Computed values

Ga2O3 in the amorphous state, Ga atom (neighbours O at 1.89, 1.91, 1.91, 1.96 and 2.05 Å; nearest metal Ga at 2.86 Å; 2.16 Å from the defect) at an O vacancy (charge +2; the missing O was bonded to 4 Ga; nearest metals Ga at 2.1 Å, Ga at 2.2 Å, Ga at 2.3 Å, Ga at 2.5 Å and Ga at 3.4 Å) / LAK ΔSCF on r²SCAN geometries (remark: not checked against measurements; a learned potential made the glass; without the cell's charged background, about 0.2 eV higher per unit of positive charge) / core-level Ga 2p binding-energy shift (relative to its element's mean in the defect-free film): 0.60 eV